Simulation summary

r2SCAN+U predicts that SrMoSbO6 (space group P-31c) has an electron effective mass in the ab plane of 4.9 m_0.